the reaction CHOH* → CH* + OH* on Ru(10-11) by rev-vdW-DF2 -> length of the breaking C-O bond in the transition state 1.81 Å, imaginary frequency of the transition state (magnitude, rigid slab) 403 cm^-1, q_Bader(ads) at the TS -0.60 e, zero-point energy correction to the forward activation energy -0.06 eV
CH3CO* → CH3C* + O* on Mo(321) by rev-vdW-DF2 -> length of the breaking C-O bond in the transition state 1.81 Å, imaginary frequency of the transition state (magnitude, rigid slab) 454 cm^-1, q_Bader(ads) at the TS -1.36 e, zero-point energy correction to the forward activation energy -0.05 eV
the reaction CH2CO* → CH2C* + O* on Cu(111) by rev-vdW-DF2 -> length of the breaking C-O bond in the transition state 1.99 Å, imaginary frequency of the transition state (magnitude, rigid slab) 398 cm^-1, q_Bader(ads) at the TS -1.05 e, zero-point energy correction to the forward activation energy -0.06 eV
the reaction CO2* → CO* + O* on Rh(211) by rev-vdW-DF2 -> length of the breaking C-O bond in the transition state 1.89 Å, imaginary frequency of the transition state (magnitude, rigid slab) 419 cm^-1, q_Bader(ads) at the TS -0.98 e, zero-point energy correction to the forward activation energy -0.05 eV